Crystal	Symmetry	Method	Unit cell dimension a [Å]	Mass density [g/cm^3]	Mean nearest-neighbour distance [Å]	expt.
tolovkite (IrSbS)	P213	r²SCAN	6.073	10.26	2.484	a = 6.036 Å (pyrite type, 298 K, ordered), density 10.45 g/cm³ (pyrite type, 298 K, ordered, X-ray density)